We ran rev-vdW-DF2 on GaAlNBi (space group Pmn21) and found that its average volume per atom is 19.9 Å^3/atom.

We ran DFT-r2SCAN on W4SiC (space group No. 124) and found that its average volume per atom is 13.2 Å^3/atom.

When YPt2NiGa4 (space group No. 166) is calculated with DFT-PBEsol, the average volume per atom is 16.1 Å^3/atom.

We ran PET-OMAD-S (machine-learned potential) on RbBrCl2 (space group No. 166) (ε_biax = +1% in the (0001) plane) and found that its average volume per atom is 30.3 Å^3/atom.